crystal  space group  system  functional  remark  surface formation energy [J m⁻²]
MnPtTe2  P-3m1  (10-10) surface, 11.1 Å film  PBE  -  0.24
SrAlSnH  P3m1  (11-20) slab, 6.7 Å film  PET-OMat-S (machine-learned potential)  -  0.69
TiTaSi4  P2/c  (0 1 0) slab, 8.6 Å film  r2SCAN  doubtful: it includes the strain energy of another functional's geometry  2.39
SnO2  P3121  (0001) surface, 10.4 Å film  SevenNet-0+D3(BJ) (machine-learned potential)  -  0.88
HfPtSi  Pnma  (0 0 1) slab, 15.1 Å film  PBE  -  2.34
ordered Sb2Se1.5Te1.5  P-1  (1 1 0) slab, 7.0 Å film  PET-OMAD-S (machine-learned potential)  -  0.22
PbSnSSe  P3m1  (11-20) slab, 6.2 Å film  PBE  doubtful: it includes the strain energy of another functional's geometry  0.34
TiGaSb  Fdd2  (100) surface, 7.9 Å film  rev-vdW-DF2  doubtful: it includes the strain energy of another functional's geometry  1.35